Computed values

According to ωB97M-V//ωB97X-D3(BJ), the vapor-phase exchange reaction of Zn(CH3)2 with SiH3N(CH3)2 yielding Zn(N(CH3)2)(CH3) and SiH3CH3 has a ratio of the Eckart tunneling-corrected to the uncorrected rate constant for the highest TS at 100 °C of 1.1, a ratio of the Eckart tunneling-corrected to the uncorrected rate constant for the highest TS at 200 °C of 1, a ratio of the Eckart tunneling-corrected to the uncorrected rate constant for the highest TS at 300 °C of 1 and a ratio of the Eckart tunneling-corrected to the uncorrected rate constant for the highest TS at 400 °C of 1.
According to scalar-relativistic r2SCAN, an isolated pair of neutral C and Cd atoms (lowest electronic state found) has a HOMO energy at 1 Å of -5.86 eV, a HOMO energy at 1.1 Å of -5.85 eV, a HOMO energy at 1.2 Å of -5.86 eV, a HOMO energy at 1.3 Å of -5.89 eV, a HOMO energy at 1.4 Å of -5.90 eV and a HOMO energy at 1.5 Å of -5.91 eV.